Computed values

| Compound | Space group | Case | Method | Electron affinity [eV] |
|---|---|---|---|---|
| In4NP3 | R3m | (11-20) surface, 8.1 Å film | DFT-PBEsol | 4.37 |
| clinoenstatite-type magnesium metagermanate | - | (001) surface plane, 5.1 Å slab | DFT-PBE | 3.64 |
| 2H-aluminium phosphide | - | (10-10) surface plane, 13.4 Å slab | HSE06@PBE | 3.67 |
| quartz-type germania | - | (0001) surface plane, 5.8 Å slab | HSE06@PBE | 5.98 |